Calculated properties

According to r2SCAN+rVV10, La8Te4SeS3 in R-3m has a shear modulus μ of 34.5 GPa, a Young modulus of 88.8 GPa, a Poisson's ratio of 0.29, a mass per unit volume of 6.27 g/cm^3, a bulk modulus under hydrostatic loading of 69.6 GPa and a universal elastic anisotropy (A_U) of 2.6.

At the r2SCAN+U+rVV10 level, MnF2·2H2O in C2/m shows a 2p orbital population per F atom (occupied states) of 5.7 and a DOS-weighted average of E − E_VBM over occupied F 2p states of -4.32 eV.

According to r2SCAN meta-GGA, Zr4NiZn3 in P4/mmm has a net magnetic moment μ of 0.00 μ_B/atom.

According to r2SCAN meta-GGA, Sr2Au4GeSi3 in P-4m2 has a Sr-4d N(E_F) per eV per Sr atom of 0.31, an Au-5d N(E_F) per eV per Au atom of 0.12, a Ge-4s N(E_F) per eV per Ge atom of 0.11, a Ge-4p N(E_F) per eV per Ge atom of 0.34 and a Si-3p N(E_F) per eV per Si atom of 0.48.

According to r2SCAN+U, Li2UF5 in Pmmn has a magnitude of m_s(U) with SOC of 2.42 μ_B.

At the r2SCAN meta-GGA level, Na2Zn(SeO4)2·2H2O in P-1 shows a hole mass 16° off [1−1−1] of 1.9 m0, an effective mass of holes at 19° to the ac-plane normal of 4.2 m0 and a hole mass 14° off [101] of 8.8 m0.

According to r2SCAN meta-GGA, Cs4Cd2PbSn in Amm2 has a m_e* along b of 0.47 m0, an effective electron mass in the a direction of 0.55 m0 and an effective electron mass in the c direction of 0.71 m0.

According to r2SCAN+rVV10, YMgAlSe4 in Imma has a hole effective mass along a of 0.67 m0, an effective mass of holes in the c direction of 1.0 m0 and a hole effective mass along b of 1.4 m0.